Computed values

Calculations on the reaction Hf(NMe2)4 → HfC8H24N4(H)* (in which the surface's O-H bond parts, with what it took from the surface in brackets; Hf(NMe2)4 = tetrakis(dimethylamido)hafnium) at a full inhibitor layer of phenylphosphonic acid (bound by PhPO3H2 + OH* → PC6H5O3* + H* + H2O; 3.3 per nm²), less one molecule per cell, on amorphous HfO2 film surface with an areal OH density of 6.7/nm² (1.19 nm² of surface per supercell) with rev-vdW-DF2//r2SCAN+rVV10 (remark: not checked against measurements; one patch of a glass that a learned potential made; the top may be a constrained point on the way into the layer) yield a transition-state energy (relative to the separated reactants) of -0.27 eV.

Calculations on trimethylaluminium adsorbed on a full inhibitor layer of aniline (bound by aniline → C6H6N* + ½ H2; 2.7 per nm²), less one molecule per cell, on bare W(110) (1.48 nm² cell) with optB88-vdW//r2SCAN+rVV10 (remark: not checked against measurements) yield a molecular adsorption energy (negative if bound) of -1.72 eV.

Calculations on tetrakis(dimethylamido)hafnium adsorbed on a full inhibitor layer of octylphosphonic acid (bound by OctPO3H2 → PC8H18O3* + ½ H2; 5.4 per nm²) on clean Cu(111) surface (1.48 nm² of surface per supercell) with transition-state theory on optB88-vdW//r2SCAN+rVV10 (remark: not checked against measurements; with estimated vibrations) yield a log10 of the rate constant of molecular desorption in s⁻¹ (150 °C) of 11.5 and a log10 of the rate constant of molecular desorption in s⁻¹ (250 °C) of 12.9.

With optB88-vdW//r2SCAN+rVV10, we obtain for the reaction Ru(EtCp)2 → C14H17Ru* + H* (by C-H scission; Ru(EtCp)2 = bis(ethylcyclopentadienyl)ruthenium) at a full inhibitor layer of p-toluidine (bound by toluidine → C7H8N* + ½ H2; 1.9 per nm²), less one molecule per cell, on clean Ru(0001) surface (1.57 nm² of surface per supercell) (remark: not checked against measurements) a reaction energy (from the separated reactants to the adsorbed products) of -1.65 eV.

Calculations on the reaction RuCpEt(CO)2 → Ru(C5H5)(CO)2* + Et* (RuCpEt(CO)2 = dicarbonyl(cyclopentadienyl)(ethyl)ruthenium) at a full inhibitor layer of acetylacetone (enol) (bound by Hacac → C5H7O2* + ½ H2; 3.4 per nm²) on bare TiN(100) (1.78 nm² cell) with r2SCAN+rVV10 (remark: not checked against measurements; from a constrained structure, not a true saddle) yield a transition-state energy (relative to the separated reactants) of 4.34 eV and a shift of the transition-state energy by the inhibitor (inhibited less uninhibited surface, each at its best site) of 4.67 eV.

With rev-vdW-DF2//r2SCAN+rVV10, we obtain for the reaction O-H* + MoCl5 → O-MoCl4* + HCl at a full inhibitor layer of (dimethylamino)trimethylsilane (bound by SiMe3(NMe2) + H* → SiC3H9* + C2H7N; 2.5 per nm²), less one molecule per cell, on alpha-cristobalite SiO2(101) with 4.9 surface hydroxyls per nm² present as single silanols (1.63 nm² of surface per supercell) (remark: not checked against measurements; an unconfirmed saddle) a transition-state energy (relative to the separated reactants) of -0.06 eV, an activation barrier (from the adsorbed state) of 0.62 eV and a shift of the transition-state energy by the inhibitor (inhibited less uninhibited surface, each at its best site) of 0.75 eV.

Calculations on bis(cyclopentadienyl)dihydridomolybdenum adsorbed on a full inhibitor layer of acetic acid (bound by AcOH + NH2* → C2H3O2* + NH3; 4.3 per nm²), less one molecule per cell, on NH2/NH-terminated amorphous Si3N4 (4.3 NH2/nm², 4.3 NH/nm²) (at a gas pressure of 10 Pa, in a 1.16 nm² simulation cell) with transition-state theory on ωB97M-V//r2SCAN+rVV10 (remark: not checked against measurements; one patch of a glass that a learned potential made; the slab has a lower form; with estimated vibrations) yield a log10 of the equilibrium fractional coverage by the intact molecule, ignoring reactions (250 °C) of -4.2.